Compound & System & Method & Remark & Electric quadrupole coupling constant C_Q of the O-17 nucleus [MHz] \\
\hline
amorphous InGaZnO4 (cooled at 270 K/ps) & O atom (bonded to 1 In and 3 Zn; 3.30 Å from the defect) at interstitial H (charge +1; as a hydroxyl; nearest metals Zn at 2.3 Å, In at 2.5 Å, Zn at 2.8 Å, In at 2.9 Å and Zn at 3.1 Å) & LAK on r²SCAN geometries & such values missed their lab check; a learned potential made the glass & -2.42 \\